Computed values

Crystal & Space group & Case & Theory & Remark & Result \\
\hline
WOF on Si-terminated tetragonal WSi2(112) with 9.6 preadsorbed O atoms per nm² & - & 1.24 nm² surface supercell & rev-vdW-DF2 & the surface itself rearranges; the layer rearranges into a higher form than its reference, and a lower one may exist; the layer has a lower arrangement that the search missed; the search may have missed a lower arrangement of the layer; may include a further rebuilding of the surface & net charge of the adsorbed species by Bader analysis -0.52 e; ΔΦ (after minus before adsorption) 0.26 eV; highest harmonic wavenumber of the adsorbate 705 1/cm \\
Ru & P63/mmc, hexagonal & cleavage along a (0001) plane doped with Hf at Ru sites, 3.95 Hf atoms/nm² (1 per 4 primitive surface cells), charge-neutral supercell, cleaved between atomic layers 2.13 Å apart, Hf on the relaxed cleavage surface & r2SCAN & - & WF (of the face with Hf) 4.62 eV \\
5-atom platinum cluster supported on β-Si3N4(10-10) bearing 4.5 NH2 and 4.5 NH per square nanometre & - & best structure from the search, no reaction with the substrate & r2SCAN+rVV10 & this method missed its lab check; may include a change of the surface itself; a lower flat form between the capping groups may have been missed; the flat form isn't level & formation energy per atom relative to the bulk metal 1.88 eV; average energy per atom needed to remove all atoms of the cluster from the surface to vacuum as free atoms 4.23 eV; reaction energy for dissociation into adsorbed fragments of 3 and 2 atoms 2.42 eV \\
unfunctionalized (0001) face of hexagonal La2O3 & - & Hf atom (bonded to 4 N, and to O of the surface) of intact adsorbed Hf(NMe2)4, areal coverage of 0.83 per square nanometer & r2SCAN on r2SCAN+rVV10 geometries & - & Bader charge on Hf in the ground state 2.41 e \\
a-Al2O3 functionalized with OH at 7.2 groups/nm² & - & C atom (in a molecule with no bond to the surface; bonded to 3 H and C; one of 2 alike) of intact adsorbed tricarbonyl(2,3-dimethylbutadiene)ruthenium, areal coverage of 0.90 per square nanometer & HSE06 ΔSCF on r2SCAN+rVV10 geometries & its lab check passed, but had no case like this; one small patch, and a learned potential made the glass; the surface is metastable, as it has a lower form & C 1s BE (vs. E_vac of the adsorbate-free surface, one-point calibration to experiment) 290.35 eV \\
the reaction ZrF4* + AlH2* → AlH2F* + ZrF3* on Al-terminated D023-ZrAl3(110) & - & - & harmonic transition-state theory on r2SCAN+rVV10//rev-vdW-DF2 & the same calculation in rev-vdW-DF2 missed its lab check on barriers & common logarithm of the rate constant of the forward reaction in s⁻¹ per site, at 200 °C and unit coverages 4.3; common logarithm of the rate constant of the forward reaction in s⁻¹ per site, at 300 °C and unit coverages 5.9; common logarithm of the rate constant of the forward reaction in s⁻¹ per site, at 400 °C and unit coverages 7.0; log10 of the backward rate constant in site⁻¹ s⁻¹ at 300 °C and unit coverages 9.9 \\
substitutional Rh at a site 3.6 Å below the Cu(100) surface & - & - & RPBE on rescaled rev-vdW-DF2 geometries & the same calculation in rev-vdW-DF2 missed its lab check on pure metals & Rh-for-Cu substitution energy vs. solid rhodium and copper -0.04 eV; seg. energy (ref. like site at depth 5.4 Å, negative favors this site) 0.01 eV \\
an adlayer of NH3 on Al/Ru-terminated RuAl(110) & - & 1.01 nm² cell & rev-vdW-DF2 & not checked against measurements; at best metastable in rev-vdW-DF2 & mean adsorption energy per adsorbate at 6.9 per nm² (negative values mean binding) -0.62 eV \\
fluorine-terminated rutile SnO2(110) at 9.3 F nm⁻² & - & reaction Sn(NH2)4* → Sn vacancy + Sn(NH2)4(g) at a top Sn atom (originally bonded to 5 O and 1 F), surface unit cell of 1.29 nm² & r2SCAN+rVV10 & not checked against measurements; a state is an ion pair, not a neutral adsorbed molecule; a state may be metastable; sensitive to the slab's thickness & energy cost of releasing the etch product from the surface into the gas phase 4.04 eV \\
individual cobalt adatom on the surface of monolayer 1T-ZrS2 & - & - & transition-state theory on PBEsol with r2SCAN+rVV10's prefactor & the same calculation in r2SCAN+rVV10 missed its lab check on barriers & per-path rate constant for hopping in the lowest-barrier direction at 25 °C 2.3e-09 s⁻¹; per-path rate constant for hopping in the lowest-barrier direction at 100 °C 4.6e-05 s⁻¹; per-path rate constant for hopping in the lowest-barrier direction at 250 °C 3.6 s⁻¹; per-path rate constant for hopping in the lowest-barrier direction at 400 °C 1800 s⁻¹ \\
amorphous In-Zn oxide (In:Zn = 1:5) & - & O atom (bonded to 4 Zn; 2.67 Å from the defect) at interstitial H (charge -1; as a hydroxyl; nearest metals Zn at 2.4 Å, Zn at 2.4 Å, Zn at 2.4 Å, Zn at 2.6 Å and Zn at 2.7 Å) & r2SCAN & not checked against measurements; a learned potential made the glass; metals trap two of the electrons, and in HSE06 such forms are almost never as stable as charge +1; includes a lasting rearrangement of the glass; without the cell's charged background, about 0.2 eV higher per unit of positive charge; with the core hole its sign may differ & initial-state contribution to the O 1s binding energy shift from the average over O atoms in the defect-free film -0.18 eV; initial-state contribution to the O 1s binding energy shift, referenced to the same atom with no defect present 0.34 eV \\
bare θ-TaN(0001), ending in Ta & - & ordered monolayer of the phosphonic acid C8H19O3P (R-PO(OH)2 → RPO3H* + ½ H2, R = octyl), molecules packed at 4.48 per nm², 1 to a cell & BEEF-vdW on rev-vdW-DF2 geometries & this kind of calculation missed its lab check; such changes were mostly too negative & work function change upon coating -3.34 eV \\
wz-AlN:Be,Si with 4.17% Be and 4.17% Si as percentages of all cation sites & - & zero stress, single Al44Be2Si2N48 SQS, homogeneous polarization switching via the nonpolar h-BN-like phase & HSE06 on r2SCAN+rVV10 geometries & - & computed band-gap energy (at the transition state) 4.61 eV \\
monoclinic HfO2 & P21/c, monoclinic & Sr_Hf–V_O, charge -1, spin 1/2, on the O site with 3 Hf at a mean 2.08 Å, about C1 symmetry, nucleus: Hf with 6 O at 2.05 to 2.18 Å, with the most spin & r2SCAN on HSE06 geometries & - & net unpaired spin inside the atomic Voronoi polyhedron 0.282 electrons \\
ZnSe (F-43m) with As replacing 3.12% of the Se atoms (6.9×10²⁰ cm⁻³) & - & periodic neutral impurities, r2SCAN lattice of the undoped host, spin-orbit coupling neglected & TASK on r2SCAN geometries & the same calculation in HSE06 missed its lab check & Moss–Burstein shift from rigid-band doping of the pure host to the same hole concentration 0.273 eV; optical mass m_opt of the pristine host in the rigid-band approximation (RBA) at equivalent hole doping 0.694 m₀; bare plasma frequency ωp of the pristine host under rigid-band p-type doping to the same carrier density 1.17 eV \\
wurtzite AlN & P63mc, hexagonal & Sc_Al–N_i, in the q = -3 charge state & r2SCAN & such values missed their lab check, which had only other elements & initial-state Al 2p core-level binding energy shift relative to the pristine crystal for an atom 4.7 Å from the defect center -2.01 eV \\
β-Ga2O3 & - & Li_Ga–Ti_Ga, charge 0, spin 1/2, on the Ga site with 4 O at a mean 1.84 Å and the Ga site with 6 O at a mean 2.00 Å, about C1 symmetry, nucleus: Ga with 4 O at 1.83 to 1.86 Å, 3.31 Å from the atom with the most spin & r2SCAN on HSE06 geometries & the isotropic part lacks core polarization; in a test radical the isotropic part was over 25% off the all-electron value & Fermi contact term for ⁶⁹Ga -21.6 MHz; ⁶⁹Ga anisotropic hyperfine parameter b (A∥ = a + 2b) 0.63 MHz \\
alpha-GaN & - & Ta_i center, spin state with total moment 1 μB for defect charge +4 and 0 μB for defect charge +3, metastable form of the defect at charge +3 & HISS & the same atoms are lower as another defect; an unsure charge correction & generalized coordinate change ΔQ, charge states +4/+3 7.31 amu^½ Å; maximum atomic displacement between charge states +4 and +3 0.39 Å \\
4H-SiC & P63mc & interstitial Ir, 4H polytype, charge 0, spin 1/2, about C1 symmetry, nucleus: C with 4 Si at 1.82 to 1.90 Å, 2.84 Å from the atom with the most spin & r2SCAN on HSE06 geometries & - & net unpaired spin inside the atomic Voronoi polyhedron 0.029 electrons \\
gas-phase protolysis of Ir(hfac)(CO)2 by HCl to IrCl(CO)2 + H(hfac) & - & Hhfac: hexafluoroacetylacetone (enol), hfac: hexafluoroacetylacetonate & ωB97X-D3(BJ) & - & r(Ir–O) of the reacting bond in the first reactant 2.05 Å; MBO of the reacting Ir–O bond in reactant 1 0.88; atomic charge of Ir in the first reactant from Hirshfeld population analysis 0.10 e; d(H–Cl) of the reacting bond in the second reactant 1.28 Å; H–Cl Mayer bond order in the second reactant (reacting bond) 0.99 \\
α-cristobalite SiO2(101) with 4.9 single silanols per nm² & - & reaction O-Ga(NMe2)2* + NH3 → O-Ga(NH2)(NMe2)* + HNMe2 (co-reactant's ligand exchange; following O-H* + Ga(NMe2)3 → O-Ga(NMe2)2* + HNMe2; the grafted Ga is bonded to one O and one OH of the surface), 1.63 nm² cell & HSE06-D3(BJ)//r2SCAN+rVV10 & r2SCAN+rVV10 missed its lab check on barriers; a barrierless path may exist; a higher saddle may lie on the way; the saddle covers only a later part of the step & E(TS) − E(adsorbed reactants) 0.15 eV; transition-state energy relative to the separated reactants -0.73 eV \\
protonolysis reaction IrCl3 + HN(CH3)2 → Ir(N(CH3)2)Cl2 + HCl in the gas phase & - & - & CCSD(T)//ωB97X-D3(BJ) & the same calculation in ωB97M-V missed its lab check on activation energies; strong spin-orbit coupling is left out; its basis overbinds saddles with such heavy atoms, so the barrier is probably too low & ΔH‡(298 K) relative to separated reactants on the triplet surface -29.9 kJ/mol \\
oxygen vacancy (V_O) close to the interface between amorphous Y2O3 and amorphous SiO2 & - & at a depth of 5.3 Å in amorphous Y2O3 from interface 1, 3-fold coordinated by Y & HSE06 & one site in one model & net spin moment, q = 0 0.00 μB; d_min(Y–Y) across the vacancy, q = 0 3.53 Å \\
H at the Σ3 [1-10] symmetric tilt grain boundary with (111) boundary plane in bcc W & - & interstitial dopant, areal concentration 5.75×10¹⁸ m⁻² & PBEsol with spin–orbit coupling + Landauer transport & the same calculation in r2SCAN missed its lab check on pure metals' clean boundaries; may not be converged & change in specific resistance relative to the clean grain boundary 0.030 fΩ m²; specific resistance (resistance × area) 1.48 fΩ m²; mean electron reflectance 53.9 %; specific Landauer conductance (per unit area) 0.3650 ×10¹⁵ S/m² \\